A1 (fcc) Cu as an ideal crystal ((22$\bar{1}$) planes pulled apart along their normal at 0 K, in-plane lattice constrained, no shear, smallest repeat cell with slip ruled out, positive for tension) was studied in RPBE, where its tensile stress at 0% strain equals 0.0 GPa, its tensile stress at 3% strain equals 5.1 GPa, its tensile stress at 6% strain equals 9.1 GPa, its tensile stress at 9% strain equals 12.3 GPa, its tensile stress at 12% strain equals 14.6 GPa and its tensile stress at 15% strain equals 16.0 GPa.